Crystal & Space group & Case & Method & Workfunction [eV] \\
\hline
(10-10)-oriented Sc3Ni2In3 surface & P-62m & non-spin-polarized & DFT-r2SCAN & 4.03 \\
(201)-oriented Li3Cu2O4 surface & C2/m & - & DFT-r2SCAN & 3.76 \\
(331)-oriented SrIr2 surface & Fd-3m & - & DFT-r2SCAN & 3.03 \\
(011)-oriented Ba2Pd3 surface & Cmce & - & DFT-r2SCAN & 2.20 \\
Hf5Si4 & P41212 & (100) surface & DFT-r2SCAN & 4.13 \\
(110)-oriented LaB5C surface & P4mm & - & DFT-r2SCAN & 2.59 \\
(010)-oriented TiGeSi surface & C2/c & - & DFT (LDA) & 4.78 \\
(107)-oriented Cu3Au4 surface & I4/mmm & - & DFT-r2SCAN & 4.97 \\